Computed values

compound; space group; method; result
orthorhombic Sc4S3; #65; r²SCAN+rVV10; volume 19.0 Å³ per atom
rhombohedral Y4Te2Se; #166; r2SCAN; calculated band gap 0.00 eV